Calculated properties

Task: estimate the PBEsol result for orthorhombic Ga3AlCd4Y4 (space group Imm2, No. 44).
Answer: V/N 21.7 Å³ per atom